Simulation summary

crystal & space group & system & method & remark & result \\
\hline
adsorbed CH₂CH₂CCCHCHC on Ir(211) & - & - & rev-vdW-DF2 & - & Bader charge on the adsorbate (net) -0.75 e; work-function difference between the surface with and without the adsorbate, one adsorbate per 1.09 nm² -0.78 eV; highest harmonic vibrational frequency of the adsorbate 3059 cm⁻¹ \\
borophosphosilicate glass (BPSG) with 3 B and 2 P atoms per 14 Si atoms (Si₂₈B₆P₄O₇₅ cell) & - & reaction Si-O + H2 → Si-H + H-O of one molecule with one Si-O bond, molecule alongside, prior to cleavage of one 1.6 Å bond chosen for its low-lying saddle point, between the attacked Si (bonded to 4 O) and the leaving O (bonded to 2 Si, angle at O 149°) & r²SCAN+rVV10 & the glass is a bond-switching model & attacked-Si Bader charge 3.26 e; net Bader charge on the departing O -1.62 e; net atomic charge of the molecule's attacking H from Bader analysis -0.05 e; partial charge (Bader) on the transferred H 0.05 e \\
amorphous SiO2 with 4.1 OH per nm² & - & reaction O-H* + Mo(PhEt)2 → O-Mo(PhEt)(PhEt·H)* (Mo(PhEt)2 = bis(ethylbenzene)molybdenum), 1.45 nm² cell & r²SCAN+rVV10 & not checked against measurements; one patch of a glass that a learned potential made; the slab has a lower form & reaction energy to the adsorbed products relative to the separated reactants (annealed surface) -1.13 eV \\
gas-phase reaction of Pt(CH₂CHCH₂)₂ with H₂ giving the oxidative-addition product PtH₂(CH₂CHCH₂)₂ & - & - & transition-state theory with Eckart tunneling on PBE0-D3(BJ)//ωB97X-D3(BJ) & the same calculation in ωB97M-V missed its lab check on rates; may be far slower at low pressure & log10 of the high-pressure-limit rate constant (cm³ molecule⁻¹ s⁻¹) at 100 °C -22.1; log10 of the high-pressure-limit rate constant (cm³ molecule⁻¹ s⁻¹) at 200 °C -19.9; log10 of the high-pressure-limit rate constant (cm³ molecule⁻¹ s⁻¹) at 300 °C -18.5; log10 of the high-pressure-limit rate constant (cm³ molecule⁻¹ s⁻¹) at 400 °C -17.5 \\
splitting of chemisorbed CH₂C(CH)NCH into adsorbed CHC(CH)NCH and a hydrogen adatom on Si-terminated CoSi₂(111) & - & - & harmonic transition-state theory on optB88-vdW//rev-vdW-DF2 & the same calculation in rev-vdW-DF2 missed its lab check on barriers & 200 °C forward rate constant, log10(k/s⁻¹) 4.2; 300 °C forward rate constant, log10(k/s⁻¹) 5.8; 400 °C forward rate constant, log10(k/s⁻¹) 6.9; log10 of the backward rate constant in site⁻¹ s⁻¹ at 300 °C and unit coverages 8.4 \\
monoclinic ordered Hf₀.₅Zr₀.₅O₂ & Pc & substitutional Cu impurity at the Hf site (CuHf), total magnetic moment 4 μB for q = +1 and 3 μB for q = 0 & HISS & one charge is never the lowest (negative U); the same atoms are lower as another defect; the spin is unsure; such values missed their lab check & Eem^vert (e⁻ capture, initial q = +1) 4.34 eV \\
adsorbed Mo(OH)Cl₄ on Mo(111) & - & - & r²SCAN+rVV10//rev-vdW-DF2 & the same calculation in rev-vdW-DF2 missed its lab check; some starts fell apart, so it may be short-lived & ΔEf [Mo(s), HCl(g), H₂O(g), H₂(g) reference] -8.30 eV \\
a-In-Ga-O (cation ratio In:Ga = 1:5) & - & 13 O atoms (those within 4 Å of the defect) at an O vacancy (charge +2; the missing O was bonded to 3 Ga; nearest metals Ga at 1.7 Å, Ga at 2.1 Å, Ga at 2.2 Å, Ga at 2.4 Å and Ga at 3.2 Å) & r2SCAN & not checked against measurements; a learned potential made the glass; without the cell's charged background, about 0.2 eV higher per unit of positive charge & average initial-state O 1s core-level binding energy shift relative to the same atoms in the defect-free structure 0.32 eV \\
wurtzite AlN with 16.7% Zn and 16.7% Zr on the cation sublattice & - & (0001) film, in-plane biaxial strain 0%, a single quasi-random Al₃₂Zn₈Zr₈N₄₈ configuration & r2SCAN & the same calculation in HSE06 missed its lab check & calculated energy band gap (counting any defect levels) 2.18 eV \\
scission of chemisorbed SiF₂I₂ into adsorbed SiF₂I and adsorbed I on CsCl-type RuSi(110) with Ru/Si termination & - & - & r²SCAN+rVV10//rev-vdW-DF2 & the same calculation in rev-vdW-DF2 missed its lab check; it probably has a faster way to split & apparent activation barrier, referenced to the gas-phase reactant -0.50 eV \\
heavily Si-doped GaN (P6₃mc) at a doping level of 6.1×10²⁰ cm⁻³ (1.39% of Ga replaced) & - & neutral dopants in a periodic supercell, undoped r2SCAN lattice parameters, without SOC & LAK on r²SCAN geometries & not checked against measurements & free-electron-to-donor ratio n/ND 1 \\
gaseous Sn(allyl)Cl3⁻ & - & doublet, in loosely held pieces, anion of: (allyl)trichlorotin & ωB97X-D3(BJ) & - & d_min(Sn–C) 3.668 Å; d_min(Sn–Cl) 2.453 Å \\
a-HfO₂ with 6.7 OH/nm² & - & reaction O-H* + AlCl3 → O-AlCl2* + HCl (first ligand exchange), A = 1.19 nm² per surface cell & r²SCAN+rVV10 & this method missed its lab check on barriers; a higher saddle may lie on the way; a more strongly bound state lies off this path; one patch of a glass that a learned potential made & activation barrier relative to the adsorbed state 0.90 eV; maximum uphill energy along the full pathway through desorption, from any state to any later one 1.11 eV \\
adsorbed Rh(CH₂CHCH) on Rh(211) & - & - & rev-vdW-DF2 & - & Bader charge on the adsorbate (net) -0.13 e; work-function difference between the surface with and without the adsorbate, one adsorbate per 1.07 nm² -0.45 eV; highest harmonic vibrational frequency of the adsorbate 3048 cm⁻¹ \\
wurtzite GaN with Sc on 16.7% of the cation sites & - & (0001) film at 0% biaxial strain, one quasi-random Ga40Sc8N48 cell & PBEsol & not checked against measurements & a lattice parameter 3.238 Å; c lattice parameter 5.203 Å \\
the gas-phase reaction Bi(NEtMe)3 + NH3 → Bi(NH2)(NEtMe)2 + HNEtMe & - & - & PBE0-D3(BJ) & not checked against measurements & molar enthalpy of reaction, Δ_rH_m, at 298 K 4.9 kJ/mol; reaction entropy change at 298 K, 1 bar 41 J/(mol K) \\
a-In–Ga–Zn–O with cation ratio In:Ga:Zn = 4:2:3 & - & 24 Zn atoms, melt-quench model no. 2, without defects & r2SCAN & such values missed their lab check; a learned potential made the glass & all-site mean magnitude of C_Q (eQV_zz/h) for ⁶⁷Zn 19.8 MHz; magnitude of the ⁶⁷Zn quadrupole coupling constant C_Q averaged over the 18 atoms with 4 O nearest neighbors 22.1 MHz; magnitude of the ⁶⁷Zn quadrupole coupling constant C_Q averaged over the 6 atoms with 5 O nearest neighbors 12.7 MHz \\
hydroxylated (001) surface of anatase TiO₂ with 4.7 terminal OH groups per nm² & - & Ti atom (in C6H18N3Ti; bonded to 3 N, and to O of the surface) of the adsorbed product of the step O-H* + Ti(NMe2)4 → O-Ti(NMe2)3* + HNMe2, at a coverage of 0.78/nm² & PBEsol ΔSCF on r²SCAN+rVV10 geometries & not checked against measurements; the real surface's full reconstruction is left out; the product may have lower forms; less sure for a transition metal in a compound & core-level Ti 2p3/2 binding-energy shift (relative to Ti bonded to 4 N in gaseous Ti(NMe2)4) 0.42 eV \\
intermediate species in the vapor-phase reaction between Ir(CH₂CHCH₂)(CO)₃ and SiH₄ that yields Ir(SiH₃)(CO)₃ and CH₃CHCH₂ & - & S = 0, its only reacting bonds being the original Ir–C and the newly formed Ir–Si & ωB97X-D3(BJ) & - & r(Ir–C) of the scissile bond 2.17 Å; iridium-carbon bond order from Mayer analysis for the bond that the reaction breaks 0.78; r(H–Si) of the scissile bond 2.59 Å; hydrogen-silicon bond order from Mayer analysis for the bond that the reaction breaks 0.11; Ir-Si bond distance (bond that forms during the reaction) 2.40 Å; Ir-Si Mayer bond order (bond formed by the reaction) 0.75 \\
thermal ALD cycle Ru(CO)₅ / purge / H₂ / purge for Ru on Ru(0001) & - & doses: 10 Pa for 2 s then 100 Pa for 10 s, with 5 s purges & a mean-field microkinetic model on rev-vdW-DF2 (worse than guessing on published processes) & this model missed its lab check; the model has no sink for the precursor's carbon, so any that stays limits growth; unlimited, CVD-like growth from an endless supply of gas, with solid C favoured & net number of Ru atoms deposited per unit area per cycle at 100 °C 2.8 atoms/nm²; net number of Ru atoms deposited per unit area per cycle at 200 °C 2000 atoms/nm²; net number of Ru atoms deposited per unit area per cycle at 300 °C 130000 atoms/nm²; net number of Ru atoms deposited per unit area per cycle at 400 °C 130000 atoms/nm² \\
interstitial oxygen in amorphous gallium zinc oxide (Ga:Zn = 1:5) & - & at a site where it rests at charge 0 as a peroxide ion, with O bonded to Zn at 2.01 Å, Zn at 2.05 Å, Zn at 2.08 Å, and O bonded to Zn at 2.00 Å, Zn at 2.14 Å, Fermi level at the conduction band minimum, against ½O2 & HSE06 (relaxed in HSE06) & a learned potential made the glass; not checked against measurements, and a related check on crystals missed; one site in one model & charged-state formation energy (q = 0) 0.68 eV \\
Cl-passivated Si(001)-(2×1) with rebonded SB step edges & - & reaction SiH2(g) + Cl* → SiH2Cl* (insertion in a surface bond) at a surface Si atom that is rebonded to a step, A = 4.73 nm² per surface cell & r²SCAN+rVV10 & a structure isn't fully relaxed; other bonds change too; the product isn't quite the equation's & ΔZPE of reaction (separated reactants → product) 0.12 eV \\
Pt2Mo-type VNi₂ & - & - & HSE06 & not checked against measurements; this method has a lower state, which isn't used & spin-summed Fermi surface area 46.1 Å⁻²; vF (Fermi-surface average) 5.47 ×10⁵ m/s; DOS at EF 0.633 states/(eV atom) \\
wurtzite CoO(0001) with 5.7 bridging OH per nm² (a model of cobalt's native oxide) & - & reaction OH* + Hacac → acac* + H2O (Hacac = acetylacetone (enol)), 1.40 nm² cell, gas at 10 Pa & transition-state theory on r²SCAN+rVV10 & this method missed its lab check on sticking probabilities & base-10 logarithm of the per-site net rate in s⁻¹ at 150 °C, assuming no competing reactions 4.4; base-10 logarithm of the per-site net rate in s⁻¹ at 250 °C, assuming no competing reactions 4.3; base-10 logarithm of the per-site net rate in s⁻¹ at 350 °C, assuming no competing reactions 4.2; base-10 logarithm of the per-site net rate in s⁻¹ at 450 °C, assuming no competing reactions 3.9 \\